RbTl3(TeO3)2 (P63/m)
functional: G0W0@r²SCAN (with r²SCAN's spin-orbit coupling added)
calculated E_g^dir (G0W0+SOC): 3.93 eV
calculated energy difference between the lowest direct and fundamental quasiparticle gaps (G₀W₀ including spin–orbit coupling): 0.29 eV

K4H3(OH) (Fmm2)
functional: DFT-HSE06
calculated E_gap: 4.59 eV

Sb2SiO5 (P21/c)
functional: DFT-PBEsol
calculated minimum direct band gap: 3.48 eV

Rb2ThF6 (P-62m, no. 189)
functional: DFT-HSE06
calculated minimum direct band gap: 8.80 eV
bandgap calculated with spin–orbit coupling (SOC): 8.63 eV